Within DFT-PBEsol, the (100) PtPd5 surface [C2/m, No. 12] (slab thickness = 9.0 Å) is found to have a vacuum work function of 5.45 eV.
Within DFT (r2SCAN), the (10-10) surface of Mg2Au4CuSn [R-3m] (6.6 Å film) is found to have a vacuum work function of 4.28 eV.
the (10-10) Mg6Pt2Ag surface [P-3m1, No. 164] (slab thickness = 11.9 Å) was studied in DFT (r2SCAN), where its vacuum work function equals 3.75 eV.
the (010) WIrO4 surface [Cmmm, No. 65] (slab thickness = 6.7 Å) was studied in DFT (r2SCAN), where its vacuum work function equals 5.36 eV.
Within DFT (r2SCAN), the (110) surface of Sc2RuIr [Fm-3m] (6.7 Å film) is found to have a vacuum work function of 4.32 eV.
the (100) BaPt2Ga2 surface [P4/nmm, No. 129] (slab thickness = 4.4 Å) was studied in DFT (LDA), where its vacuum work function equals 3.04 eV.
Within hybrid DFT (HSE06), the (11-20) MgCo4Ga3 surface [R-3m, No. 166] (slab thickness = 6.1 Å) (remark: doubtful) is found to have a vacuum work function of 4.06 eV.
Within hybrid DFT (HSE06), the (110) LaYGa2 surface [P4/mmm, No. 123] (slab thickness = 15.3 Å) is found to have a vacuum work function of 3.23 eV.
The (010) surface of Sc3SiTe2 [C2/m] (6.0 Å film) was studied in hybrid DFT (HSE06), where its vacuum work function equals 3.72 eV.
the (010) Sc5SeS5 surface [P-1, No. 2] (slab thickness = 10.9 Å) was studied in HSE12s, where its vacuum work function equals 3.26 eV.
the (100) SrNiGe2 surface [Cmmm, No. 65] (slab thickness = 4.1 Å) was studied in DFT-PBEsol (remark: doubtful: the cells may differ in a second way, such as a distortion that only some of them made, so their differences needn't come from the stated change), where its vacuum work function equals 3.32 eV.
the (100) ScSeS surface [P21, No. 4] (slab thickness = 3.7 Å) was studied in r2SCAN+D3(BJ)-ATM (remark: doubtful: the cell's symmetry or starting geometry may have kept it from a lower structure), where its vacuum work function equals 4.63 eV.
Within r2SCAN+SOC, the (010) surface of La2ZnSi [P21/m] (10.3 Å film) is found to have a vacuum work function of 2.83 eV.
Within vdW-DF-cx, the (110) CoNiSi surface [Pnma, No. 62] (slab thickness = 5.9 Å) is found to have a vacuum work function of 4.64 eV.
the (10-10) Ru3Ir2Co surface [P-3m1, No. 164] (slab thickness = 9.2 Å) was studied in DFT (LDA), where its vacuum work function equals 4.81 eV.
the (11-20) La2PdAgGe2 surface [P-6m2, No. 187] (slab thickness = 4.4 Å) was studied in WC, where its vacuum work function equals 3.61 eV.
Within r2SCAN+D3(BJ), a neutral sulfur monovacancy (site 1 of 8) in a sheet of ordered Hf0.25Zr0.5Ti0.25S2 (calculated in a cell of 36 atoms) is found to have a vacuum work function of 5.19 eV.
Neutral antisite sulfur on the silicon sublattice in a sheet of SiS (calculated in a cell of 48 atoms) was studied in DFT-PBEsol (remark: doubtful), where its vacuum work function equals 5.60 eV.
the (10-10) TiNiSi surface [P-62m, No. 189] (slab thickness = 5.2 Å) was studied in BEEF-vdW, where its vacuum work function equals 3.80 eV.
Within HISS, a slab model of the (100) surface of YAuCuSi2 (t ≈ 10 Å, outermost Au atoms replaced with Cd) is found to have a vacuum work function of 4.45 eV.
The (100) surface of MgLaIrGe2 [I-4m2] (8.3 Å film) was studied in r2SCAN+SOC, where its vacuum work function equals 3.35 eV.
A slab model of the (110) surface of Sr3MgIn2 (t ≈ 9 Å, outermost In atoms replaced with Sn) was studied in hybrid DFT (HSE06), where its vacuum work function equals 3.16 eV.
Within DFT (LDA), the (001) ordered PbS0.4Se0.6 surface [Immm, No. 71] (slab thickness = 10.6 Å) is found to have a vacuum work function of 4.37 eV.
the (110) ordered Ba0.5Sr0.25Ca0.25 surface [P4mm, No. 99] (slab thickness = 6.8 Å) was studied in r2SCAN+D3(BJ)-ATM+SOC, where its vacuum work function equals 2.37 eV.